Within r2SCAN, WTeO6 (space group P21/c) is found to have a calculated electronic band gap of 2.37 eV. AlTe (space group P63/mmc) was studied in vdW-DF3-opt2, where its formation energy equals -0.37 eV/atom. CdSb2Br2 (space group P-3m1, trigonal) was studied in r²SCAN with independent particles and rev-vdW-DF2's gap, where absorption reaches 1 per μm (remark: 0.42 eV above the gap), where its photon energy at α = 1 × 10⁴ cm⁻¹ equals 0.84 eV. Within PBE, BiNbHTe (space group R3m, rhombohedral) is found to have a total magnetic moment per atom of 0.00 μB/atom. Within r²SCAN+rVV10, Cs2OsONI5 (space group I4mm, tetragonal) is found to have a compression modulus of 12 GPa. Ca3Al8B12 (space group P4/mmm, tetragonal) (wavelength: 555, thickness: 10) was studied in PBEsol, from the optical spectrum, where its plasma frequency of the conduction electrons equals 4.97 eV. Within the Bethe-Salpeter equation (on r²SCAN's bands), Hg3SiTe2F6 (space group P-3m1) is found to have a total oscillator strength of the first bright excitonic transition of 10.92 per nm³, an E(S1) − E(T1) of 423.1 meV, a S1 exciton binding energy (BSE) of 0.372 eV and an energy of the first bright exciton relative to the lowest singlet exciton of 0.000 meV. InGaSe2 (space group R3m, rhombohedral) was studied in r²SCAN+rVV10 with independent particles and HSE06's gap, where its high-frequency dielectric constant ε∞ in the independent-particle approximation equals 7.47, its polarization anisotropy of the absorption onset equals 0.99 eV, its theoretical maximum solar cell efficiency for a film 500 nm thick equals 26.0 % and its linear absorption coefficient at a wavelength of 589 nm equals 2.01 per μm.